We ran LAK on r2SCAN geometries on an O atom (neighbours Ga at 1.81 Å (which has 3 O), Ga at 1.89 Å (4 O), In at 2.20 Å (5 O); 3.29 Å from the defect) at an O vacancy (charge +1; the missing O was bonded to 2 In and 1 Ga; nearest metals In at 1.8 Å, Ga at 2.0 Å, Zn at 3.0 Å, In at 3.1 Å and Ga at 3.4 Å) in low-density a-InGaZnO4 (ρ = 4.75 g/cm³) (remark: not checked against measurements; a learned potential made the glass; this form is never the stable one in HSE06) and found that its isotropic ¹⁷O hyperfine coupling is -28.3 MHz, its principal ¹⁷O hyperfine value (smallest in size) is -16.3 MHz, its principal ¹⁷O hyperfine value (middle in size) is -16.6 MHz and its principal ¹⁷O hyperfine value (largest in size) is -52.1 MHz.
When randomly distributed B_Si substitutional defects in NiSi2 (nickel disilicide) (No. 225) (2.9 defects per 100 lattice sites, i.e. 4% of the Si sublattice, static lattice, directionally averaged) is calculated with LDA + Kubo-Greenwood on PBEsol geometries (remark: not checked against measurements; over 15% unsure, as the sampled cells differ; the extrapolation to zero broadening is over 20% unsure; may be somewhat high, as the method gives the perfect crystal a resistivity too), the residual resistivity is 4.7 μΩ cm and the residual resistivity per defect concentration is 1.6 μΩ cm per % of sites.
When a Zn atom (bonded to 4 O; 2.60 Å from the defect) at interstitial H (charge +1; as a hydroxyl; nearest metals In at 2.6 Å, Zn at 2.6 Å, In at 2.7 Å, In at 2.8 Å and Ga at 3.2 Å) in amorphous oxide with a metal composition of In:Ga:Zn = 4:1:1 is calculated with LAK on r2SCAN geometries (remark: such values missed their lab check; a learned potential made the glass), the quadrupole coupling C_Q of ⁶⁷Zn is 25.8 MHz.
We ran PBEsol ΔSCF on HSE06 geometries on an O atom (bonded to 2 Si at 1.61 to 1.67 Å with an angle of 139°; 3.3 Å from the defect's centre; 0.7 Å into the amorphous SiO2 from the Si/SiO2 interface at the channel's upper face) at a Si dangling bond (backed by three Si, a centre of the Pb family) (charge 0; spin moment 1 μB; 0.8 Å into the Si from the Si/SiO2 interface at the channel's upper face) in a stack of HfO2/SiO2/Si(110) (remark: atoms' shifts narrowly missed their lab check; one small model of the interface; the mean of any spin-split line) and found that its core-level O 1s binding-energy shift (relative to the mean line inside the amorphous SiO2 on the channel's upper face without the defect) is -0.43 eV.
We ran optB88-vdW//rev-vdW-DF2 on the reaction BNB* → BN* + B* on Mo(110) (remark: the same calculation in rev-vdW-DF2 missed its lab check) and found that its activation barrier from the adsorbed reactant is 1.19 eV.
When the reaction Ti* + 4 F* + 4 CH4(g) → Ti vacancy + Ti(CH3)4(g) + 4 HF(g) at a top Ti atom (originally bonded to 4 O and 2 F) on fluorinated anatase TiO2(101) at 10.3 F/nm² (surface unit cell of 1.16 nm²) is calculated with r2SCAN+rVV10 (remark: this method missed its lab check on which materials etch), the overall reaction energy per atom removed is 13.01 eV.
We ran r2SCAN with HSE06 band edges on the point defect B_O in tetragonal germanium dioxide (remark: a charge may not be stable; the host's gap may be too narrow; the carriers probably lie mostly on the host's atoms) and found that its transition level above valence band (+3/+2) is 2.73 eV, its transition level below conduction band (+3/+2) is 1.03 eV, its transition level above valence band (+2/+1) is 2.87 eV and its transition level below conduction band (+2/+1) is 0.88 eV.
We ran DD-r2SCAN on the point defect O_C in 4H-silicon carbide (k-type C site, M = 1 μB (q = +1), M = 0 μB (q = 0), metastable structure at q = +1) (remark: such values missed their lab check) and found that its emission width at 0 K (hole capture at charge 0) is 0.52 eV.
When a 3-layer stack of WSi2N4 in AbBcBbA BcCaCcB CbBaBbC stacking (registry given bottom first, anions in caps) is calculated with rev-vdW-DF2 with spin-orbit coupling (remark: not checked against measurements), the share of the conduction band minimum on layer 2 from the bottom is 50 % and the share of the conduction band minimum on layer 3 from the bottom is 50 %.
When the aqueous conversion of [Co(C6H5O7)(OH)(H2O)2]²⁻ (distorted octahedral, quartet, ligand bound by 1 alcohol OH and 2 carboxyl O, protonated at coordinated alcohol O) to [Co(C6H5O7)(OH)(H2O)]²⁻ (trigonal bipyramidal, quartet, ligand bound by 1 alcohol OH and 2 carboxyl O, protonated at coordinated alcohol O) (balanced by liquid water; ligand, in any protonation state: citrate) is calculated with LC-ωPBE-D3(BJ)/SMD//B3LYP-D4 with no outer waters (remark: not checked against measurements), the standard Gibbs energy change at 25 °C is -14.4 kJ/mol.
When the reaction CF3C2H4SH → C3H4F3S* + H* (by C-H scission, with the H going to the surface's N) on bare TiN(100) surface (1.16 nm² surface unit cell) is calculated with RPBE//r2SCAN+rVV10 (remark: r2SCAN+rVV10 missed its lab check on barriers), the activation barrier (from the adsorbed state) is 1.23 eV and the transition-state energy (relative to the separated reactants) is 1.49 eV.
When C_Si-H_i in α-quartz silica (charge +1, C1 symmetry, atom: the defect's C, with 3 O as neighbours) is calculated with r2SCAN meta-GGA, the on-site force constant (stiffest axis, with all other atoms held) is 76.7 eV/Å², the on-site force constant (middle axis, with all other atoms held) is 72.3 eV/Å² and the on-site force constant (softest axis, with all other atoms held) is 18.3 eV/Å².